Computed values

Task: estimate the HSE06 on r2SCAN geometries result for an O atom (bonded to 2 In and 2 Zn; 3.06 Å from the defect) at interstitial H (charge -1; as H on metal; nearest metals Zn at 1.6 Å, Zn at 2.2 Å, Zn at 2.7 Å, In at 2.8 Å and Zn at 3.0 Å) in amorphous In-Zn oxide (In:Zn = 2:1) (remark: such values missed their lab check; a learned potential made the glass; usually not the lowest form at this charge; includes a lasting rearrangement of the glass).
Answer: C_Q(¹⁷O) 2.87 MHz

Task: estimate the LAK on r2SCAN geometries result for an O atom (of a hydroxyl; neighbours Ga at 1.81 Å (which has 4 O), Ga at 2.06 Å (4 O); H at 0.981 Å; 0.98 Å from the defect) at interstitial H (charge -1; as a hydroxyl; nearest metals Ga at 2.4 Å, Ga at 2.5 Å, Ga at 2.7 Å, Ga at 2.8 Å and In at 3.2 Å) in non-crystalline In-Ga oxide of metal composition In:Ga = 1:2 (remark: such values missed their lab check; a learned potential made the glass; it may ionize in a larger cell; metals trap two of the electrons, and in HSE06 such forms are almost never as stable as charge +1).
Answer: C_Q(¹⁷O) 6.75 MHz and quadrupolar asymmetry parameter η<sub>Q</sub> 0.84